First-principles data

With hybrid DFT (HSE06), we obtain for W incorporated on the Ge sublattice in cristobalite-like germanium(IV) selenide (I-42d) (each chemical potential set to the energy per atom of the pure element) (remark: a hybrid suits this metal reservoir poorly; not checked against measurements) a midgap formation energy of 1.45 eV, a defect charge state q (E<sub>F</sub> at midgap) of 0.00 e, an E<sub>f</sub>(q = +2, E<sub>F</sub> = E<sub>VBM</sub>) of 0.30 eV, an E<sub>f</sub>(q = +1, E<sub>F</sub> = E<sub>VBM</sub>) of 0.40 eV, an E<sub>f</sub>(q = 0, E<sub>F</sub> = E<sub>VBM</sub>) of 1.45 eV and an E<sub>f</sub>(q = -2, E<sub>F</sub> = E<sub>VBM</sub>) of 5.04 eV. With scalar-relativistic ωB97M-V, we obtain for a pair of neutral B and F atoms in vacuum (lowest state found, referenced to the free atoms) (remark: not checked against measurements) an interaction potential at an internuclear distance of 0.6 Å of 69.23 eV, an interaction potential at an internuclear distance of 0.7 Å of 31.24 eV, an interaction potential at an internuclear distance of 0.8 Å of 11.08 eV, an interaction potential at an internuclear distance of 0.9 Å of 0.616 eV, an interaction potential at an internuclear distance of 1 Å of -4.608 eV and an interaction potential at an internuclear distance of 1.1 Å of -7.001 eV. Calculations on a Ga atom (bonded to 4 O; 3.22 Å from the defect) at interstitial H (charge -1; as H on metal; nearest metals Ga at 1.5 Å, Ga at 3.0 Å, Ga at 3.1 Å, Ga at 3.1 Å and Ga at 3.2 Å) in Ga<sub>2</sub>O<sub>3</sub> (amorphous) with DFT (r2SCAN) (remark: such values missed their lab check; a learned potential made the glass; usually not the lowest form at this charge) yield a ⁷¹Ga NMR quadrupolar coupling parameter C_Q of 29.0 MHz and an EFG tensor asymmetry of 0.31. With r²SCAN+rVV10//rev-vdW-DF2, we obtain for the surface reaction RhCl(CO)<sub>2</sub>_ads → Rh(CO)<sub>2</sub>_ads + Cl_ads on Rh(111) with 6.0 × 10¹⁴ cm⁻² of preadsorbed NH (surface cell area 1.01 nm²) (remark: the same calculation in rev-vdW-DF2 missed its lab check on clean surfaces' barriers; the barrier may be too high, as the path starts above the reactants' lowest state; the saddle has no imaginary mode on a rigid slab; the slab's lower magnetic state isn't used) an energy of the activated complex relative to the reactant in the gas phase of -2.86 eV and a transition-state destabilisation relative to the clean surface, both energies referenced to the gas (positive = less stable) of 1.02 eV. With transition-state theory on rev-vdW-DF2//r²SCAN+rVV10, we obtain for the reaction MoCl5 → MoCl4* + Cl* at a full inhibitor layer of pyrrole (bound by pyrrole + OH* → C4H4N* + H2O; 2.7 per nm²) on OH-terminated amorphous Al<sub>2</sub>O<sub>3</sub> (7.2 OH nm⁻²) (A = 1.11 nm², P = 10 Pa) (remark: not checked against measurements; one patch of a glass that a learned potential made; the product can fall back, so it assumes a further step that takes 1 s; the slab has a lower form; with estimated vibrations) a common logarithm of the net per-site reaction rate in s⁻¹ at 250 °C, competition from other reactions ignored of -9.5, a common logarithm of the net per-site reaction rate in s⁻¹ at 400 °C, competition from other reactions ignored of -10.5 and a common logarithm of the net per-site reaction rate in s⁻¹ at 550 °C, competition from other reactions ignored of -11.1. With optB88-vdW//rev-vdW-DF2, we obtain for the decomposition of chemisorbed or physisorbed CNH<sub>2</sub> to surface-bound CNH and H on Co/Si-terminated CoSi(100) (remark: the same calculation in rev-vdW-DF2 missed its lab check) an E<sub>a</sub> from the adsorbed reactant of 0.82 eV. Calculations on a lone cobalt (Co) atom on free-standing pristine monolayer h-BN, lattice stretched 4% in both in-plane directions (adatom binding site, substrate supercell of 72 atoms) with r²SCAN+rVV10 yield an ε<sub>HOMO</sub> relative to E<sub>vac</sub> on the atom's side of -3.96 eV and a lowest unoccupied level relative to vacuum on the atom side of -2.15 eV. Calculations on La<sub>7</sub>Os<sub>4</sub>C<sub>9</sub> (C2/m) (r2SCAN-relaxed structure, b < c < a) with LAK yield a ρλ product (constant mean free path, from the direction-averaged conductivity) of 64.7 ×10⁻¹⁶ Ω m². With rev-vdW-DF2//r²SCAN+rVV10, we obtain for the reaction RuO4 → RuO4* (in which the surface's Si-N bond parts) at a full inhibitor layer of benzenethiol (bound by PhSH + NH2* → C6H5S* + NH3; 3.4 per nm²), less one molecule per cell, on amorphous Si<sub>3</sub>N<sub>4</sub> with 4.3 NH<sub>2</sub> and 4.3 NH per 100 Å² of surface (1.16 nm² supercell) (remark: not checked against measurements; a higher saddle may lie on the way; from a constrained structure, not a true saddle; its edge-sharing tetrahedra may be unusually reactive; one patch of a glass that a learned potential made; the slab has a lower form) a saddle-point energy relative to the isolated reactants of 2.21 eV, an activation barrier from the adsorbed state of 2.61 eV and a TS energy on the inhibited surface relative to that on the uninhibited surface, each at its best site of 1.88 eV. Calculations on Ru incorporated on the Ni sublattice in nickel monoaluminide (Pm-3m) with DFT (r2SCAN) (remark: not checked against measurements) yield a formation energy relative to the most stable Ru site in the extreme Ni-rich limit, where a native defect has zero formation energy of 0.00 eV, a formation energy relative to the most stable Ru site in the extreme Al-rich limit, where a native defect has zero formation energy of 0.00 eV and an E<sub>f</sub> − E<sub>f</sub>,min for Ru sites at mid-range chemical potentials of 0.00 eV. Calculations on the reaction HCl(g) → Cl(surface) + 1/2 H2(g) on initially bare Mo(100), after adsorbing 1.3 Cl per nm² (0.79 nm² cell) with RPBE//r²SCAN+rVV10 (remark: r2SCAN+rVV10 missed its lab check; a rebuilt layer, which a real surface needn't reach; r2SCAN+rVV10's magnetism here may be an artefact) yield a mean reaction energy between zero coverage and this coverage of -1.95 eV. Calculations on the (113) twin interface in MnP-type NiSi with r²SCAN + Landauer transport (remark: this method missed its lab check on pure metals' clean boundaries) yield an areal resistance of 2.15 fΩ m², an average reflection probability R of 54.9 % and a Landauer conductance per unit cross-sectional area of 0.2554 ×10¹⁵ S/m². With PBE0-D3(BJ), we obtain for the gas-phase reaction BHBr2 → BHBr + Br (remark: not checked against measurements) a bond dissociation enthalpy (BDE) at 298 K of 425.1 kJ/mol and an entropy of reaction, ΔS<sub>rxn</sub> (T = 298 K, P = 1 bar) of 135 J/(mol K). Calculations on ZrO<sub>2</sub> with the monoclinic P21/c structure, Cd acceptors on 3.12% of the cation sublattice, O-site vacancies (1.56%) providing charge compensation (relaxed lattice parameters and positions (zero stress), one Zr<sub>31</sub>CdO<sub>63</sub> SQS, no configurational averaging) with r²SCAN+rVV10 (remark: not checked against measurements) yield a pseudocubic lattice parameter, shortest axis of 5.138 Å, a middle pseudocubic lattice parameter of 5.231 Å and a longest pseudocubic lattice parameter of 5.304 Å. Calculations on a single Y adatom on free-standing monolayer h-BN containing a B monovacancy with its 3 edge atoms substituted by O (at its final position after adsorption) with r²SCAN+rVV10 (remark: this method missed its lab check) yield an out-of-plane distance from the centre plane of the sheet of 1.87 Å. With DD-r²SCAN, we obtain for a H interstitial defect in zirconium(IV) silicate (I4<sub>1</sub>/amd) (ground-state structure at each charge state q) (remark: not checked against measurements) an algebraically smallest eigenvalue of P<sub>ij</sub>, the elastic dipole tensor, in the +1 charge state with E<sub>F</sub> at the valence-band edge (positive if the crystal expands) of -0.3 eV, an intermediate principal component of the defect elastic dipole in charge state +1, Fermi energy at the valence-band maximum, positive for a defect that expands the host of 2.3 eV and a largest principal value of the elastic dipole tensor in charge state +1 with the Fermi level at the VBM (positive for lattice expansion) of 6.1 eV.